First-principles data

HSE gives Sc3Ca2S6 (C2/m, No. 12) a V/N of 21.4 A^3/atom.